At the PBEsol level, Sc5In2GaN8 (Cm) (+1.5% uniaxial strain along [100], other dimensions held) shows a harmonic average of the effective mass of holes over crystal directions of 0.729 m0, an E(ε) − E(0) of 2.950 meV atom⁻¹ and an axial stress under uniaxial loading (tensile positive) of 5.833 GPa.